First-principles data

Formula  Symmetry  Method  Work function difference ΔΦ between the two faces of the monolayer [eV]  Monolayer thickness excluding van der Waals radii [angstrom]  Bulk layer spacing d [angstrom]  Shortest interlayer contact distance d_min [angstrom]
PtVS4  P1  r²SCAN+rVV10  0.04  2.94  5.78  3.49